Calculated properties

Crystal & Space group & System & Functional & Remark & Result \\
\hline
amorphous Ga-Zn oxide (Ga:Zn = 1:1) & - & O atom (of a hydroxyl; neighbours Ga at 1.85 Å (which has 4 O), Zn at 1.97 Å (4 O); H at 0.971 Å; 0.97 Å from the defect) at interstitial H (charge +1; as a hydroxyl; nearest metals Ga at 2.4 Å, Zn at 2.6 Å, Ga at 2.7 Å, Zn at 2.9 Å and Ga at 3.1 Å) & r2SCAN with a full core hole & such values missed their lab check; a learned potential made the glass & shift of the onset of the O K-edge absorption (relative to the same atom without the defect) 2.02 eV; shift of the centroid of the O K-edge absorption (relative to the same atom without the defect) 0.71 eV \\
reaction Ru(PhEt)(chd)(g) + 1/2 O2(g) → Ru(s) + PhEt(g) + C6H6(g) + H2O(g) & - & PhEt: ethylbenzene, chd: 1,3-cyclohexadiene & r2SCAN+rVV10//rev-vdW-DF2 & this method missed its lab check, putting depositions too far uphill & electronic reaction energy -3.31 eV; reaction free energy with each gas at 1 bar (200 °C) -4.55 eV; reaction free energy with each gas at 1 bar (300 °C) -4.80 eV; reaction free energy with each gas at 1 bar (400 °C) -5.05 eV \\
thermal ALD of TiSi2 on Si/Ti-terminated C54-TiSi2(131) (axes a < b < c) from Ti(N(CH3)2)3Cp, then SiH3Cl & - & doses: 10 Pa for 2 s then 100 Pa for 10 s, with 5 s purges & a mean-field microkinetic model on optB88-vdW//rev-vdW-DF2 (worse than guessing on published processes) & this model missed its lab check; the precursor already loosens a ligand as it lands; the model has no sink for the precursor's carbon, so any that stays limits growth; saturation is unsure, as dense layers rebuild the surface; no growth of TiSi2, with solid SiC favoured; that may be false, as this functional puts deposition too far uphill & net Si growth per cycle (100 °C) 0.00 atoms/nm²; net Ti growth per cycle (100 °C) 0.00 atoms/nm²; net Si growth per cycle (200 °C) 0.00 atoms/nm²; net Ti growth per cycle (200 °C) 0.00 atoms/nm²; net Si growth per cycle (300 °C) 0.00 atoms/nm²; net Ti growth per cycle (300 °C) 0.00 atoms/nm² \\
Si(001)-2×1 slab with Ge as its top layer and no other adsorbates & - & reaction SbH* → Sb* + H* (decomposition of an adsorbed fragment; the group's H moves to a surface Ge atom that is two bonds from its site) bridging the two atoms of one dimer (Ge and Ge), 2.36 nm² surface cell & HSE06-D3(BJ)//r2SCAN+rVV10 & its k-points omit Γ, so the gap may be too wide; the path was followed in a higher electronic state & calculated gap of the thin slab with its surface states (with the products adsorbed) 0.98 eV \\
perovskite SrZrO3 with 2 Nd for Sr and 1 Sr vacancy in 8 formula units & - & lowest arrangement found, stress-free, space group Pm & HSE06 on r2SCAN+rVV10 geometries & not checked against measurements; 4f levels left out & calculated band gap 5.42 eV \\
single F atom on free-standing single-layer 1H-WS2 with a monovacancy in the upper S plane & - & landing site on approach from below & HSE06-D3(BJ) on r2SCAN+rVV10 geometries & - & net spin moment 1 μB; size of the largest atomic moment that opposes the main one (in its PAW sphere) 0.12 μB; size of the largest atomic moment (in its PAW sphere) 0.45 μB; calculated gap between the filled and empty levels at Γ (in a periodic sheet of 80 atoms) 1.01 eV \\
Pca2_1 HfO2 (101) slab in vacuum (8 cation layers) & - & polar c axis, +1.5% in-plane biaxial strain, unpassivated & r2SCAN+rVV10 & not checked against measurements; it may have no barrier to the lower form; only metastable & polar displacement in the film's middle as a share of the bulk's (along the bulk's direction) 41 %; polar displacement of the cations relative to the anions in the film's middle (in-plane magnitude) 0.102 Å \\
amorphous In-Zn oxide (In:Zn = 1:2) & - & Zn atom (bonded to 4 O; to 3 O without the defect; 3.42 Å from the defect) at an O vacancy holding one H (charge +1; as H on metal; the missing O was bonded to 1 In and 3 Zn; nearest metals Zn at 1.9 Å, Zn at 2.0 Å, In at 2.3 Å, Zn at 2.6 Å and Zn at 3.4 Å) & r2SCAN & not checked against measurements; a learned potential made the glass; without the cell's charged background, about 0.2 eV higher per unit of positive charge; with the core hole its sign may differ & initial-state Zn 1s binding-energy shift (relative to its element's mean in the defect-free film) 0.24 eV; initial-state Zn 1s binding-energy shift (relative to the same atom without the defect) -0.71 eV \\
molybdenum hemicarbide & Pbcn & vacancy-mediated migration of magnesium, on the Mo site, paired with a V_Mo, axes a < c < b & optB86b-vdW on r2SCAN geometries & the same calculation in r2SCAN missed its lab check & activation energy of diffusion at a fixed vacancy concentration 2.60 eV \\
gaseous Ru(CO)3(OH2) & - & name: aquatricarbonylruthenium & binary-encounter-Bethe (BEB) theory on G0W0 levels//ωB97X-D3(BJ) & not checked against measurements & electron-impact ionization rate coefficient (Maxwellian electrons, kT = 2 eV) 1.1e-15 m³/s; electron-impact ionization rate coefficient (Maxwellian electrons, kT = 3 eV) 6.1e-15 m³/s; electron-impact ionization rate coefficient (Maxwellian electrons, kT = 5 eV) 3e-14 m³/s; electron-impact ionization rate coefficient (Maxwellian electrons, kT = 10 eV) 1.3e-13 m³/s \\
amorphous Si3N4 with NH2 and NH (rearranged configuration) & - & one impact of a neutral 5 eV Cl atom, normal impact, in-plane distance from the aim point 1.12 Å for N (depth 4.2 Å) and 0.41 Å for Si (depth 5.2 Å), sample at 0 K, depths referenced to the topmost host atom, negative outward & r2SCAN molecular dynamics & one trajectory, not a mean; a learned potential made the glass & kinetic energy of the projectile (at 1.3 fs) 5.55 eV; kinetic energy of the projectile (at 13.3 fs) 5.64 eV; kinetic energy of the projectile (at 25.3 fs) 5.58 eV; kinetic energy of the projectile (at 37.3 fs) 5.45 eV; kinetic energy of the projectile (at 49.3 fs) 5.47 eV; kinetic energy of the projectile (at 61.3 fs) 4.78 eV \\
polar orthorhombic (Pca21) HfO2 with Sc on 12.5% of the cation sites and Mo on 6.25% of the cation sites & - & zero stress, single Hf26Sc4Mo2O64 SQS, single domain, axis 1 ∥ long axis, axis 3 ∥ P (fluorite reference) & PBEsol & not checked against measurements & piezoelectric constant e33 -1.57 C/m²; piezoelectric constant e31 -2.23 C/m²; piezoelectric constant e32 -1.69 C/m²; piezoelectric constant e15 -0.41 C/m²; piezoelectric constant e24 0.64 C/m² \\
molybdenite (molybdenum(IV) sulfide) & P6_3/mmc & sulfur vacancy neighboring tungsten on the molybdenum site, 2H polytype, at the measured lattice, charge 0, atom: Mo with 5 S at 2.37 to 2.39 Å and 1 W at 3.06 Å, 2.4 Å from the defect & r2SCAN ΔSCF & such values missed their lab check, which had only other elements & core-level Mo 3d binding-energy shift (relative to the perfect crystal) -0.14 eV; initial-state part of the Mo 3d shift (relative to the perfect crystal) -0.04 eV; final-state (screening) part of the Mo 3d shift (relative to the perfect crystal) -0.10 eV \\
amorphous ternary oxide containing indium and gallium in a mole ratio of 2 to 1 & - & O atom (of those within 4 Å) whose 1s level changes most at an O vacancy holding one H (charge -1; with two electrons trapped on metals) & r2SCAN & such values missed their lab check; a learned potential made the glass; most sites may ionize in a larger cell; some sites aren't minima in HSE06; some sites include a lasting rearrangement of the glass; most sites are probably less stable than at charge +1 & size of the quadrupole coupling C_Q of ¹⁷O (mean over 23 sites) 3.94 MHz; size of the quadrupole coupling C_Q of ¹⁷O (lowest of 23 sites) 1.75 MHz; size of the quadrupole coupling C_Q of ¹⁷O (highest of 23 sites) 5.39 MHz; scatter (1σ) of the size of the quadrupole coupling C_Q of ¹⁷O (over 23 sites) 1.27 MHz; size of the quadrupole coupling C_Q of ¹⁷O (mean over the 7 sites where it's bonded to 2 In and 1 Ga) 4.47 MHz; size of the quadrupole coupling C_Q of ¹⁷O (mean over the 3 sites where it's bonded to 2 In and 2 Ga) 3.74 MHz \\
P63mc phase of AlN incorporating 3.0×10²¹ Sn atoms per cm³ in place of 6.25% of its Al atoms & - & periodic charge-neutral doping, pristine r2SCAN lattice constants, SOC not included & r2SCAN & not checked against measurements; its carriers are neither clearly free nor bound & calculated mean energy of the majority-spin impurity band in the gap (above the valence band edge) 3.80 eV; calculated bottom of the majority-spin impurity band in the gap (above the valence band edge) 3.14 eV; calculated top of the majority-spin impurity band in the gap (above the valence band edge) 4.09 eV; filling of the majority-spin impurity band in the gap 97 %; share on Sn of the majority-spin impurity band in the gap 31 %; share on Sn's neighbors of the majority-spin impurity band in the gap 54 % \\
the reaction CH3CHNCH3* → CH3CNCH3* + H* on Al-terminated NiAl(100) & - & - & harmonic transition-state theory on rev-vdW-DF2 & this method missed its lab check on barriers & log10 of the forward rate constant in s⁻¹ (200 °C) 9.2; log10 of the forward rate constant in s⁻¹ (300 °C) 9.9; log10 of the forward rate constant in s⁻¹ (400 °C) 10.5; log10 of the backward rate constant in s⁻¹ (300 °C, per site at unit coverages) 7.2; log10 of the reaction probability per collision from the gas (300 °C) 0.0 \\